When Se-doped GaSb (F-43m, 5.5×10²⁰ cm⁻³, 3.12% of Sb sites substituted) (non-SOC calculation, ordered array of charge-neutral dopants, undoped r2SCAN+rVV10 cell parameters) is calculated with r²SCAN (remark: not checked against measurements; the Fermi level is uncertain; the sampled k-points may miss some valleys), the penetration of the Fermi level into the conduction band is 0.483 eV.
We ran r²SCAN on V-substituted ZnO (P63mc, Zn-site dopant fraction 6.25%, dopant concentration 2.6×10²¹ cm⁻³) (without spin-orbit coupling, periodic arrangement of neutral dopant atoms, undoped bulk r2SCAN cell dimensions) (remark: not checked against measurements; the Fermi level is uncertain) and found that its penetration of the Fermi level into the conduction band is 1.645 eV.
When hydrogen-doped cubic-phase SrTiO3 (Pm-3m) (H on 1.23% of O sites, 6.2×10²⁰ H atoms per cm³) (without spin-orbit coupling, periodic arrangement of neutral dopant atoms, undoped bulk r2SCAN cell dimensions) is calculated with r²SCAN (remark: not checked against measurements), the Fermi energy referenced to the CBM (RBA, dopant-free host, same electron density) is 0.112 eV and the DOS at the Fermi level in the rigid-band approximation (undoped host, same electron density) is 9.3e+21 per eV per cm³.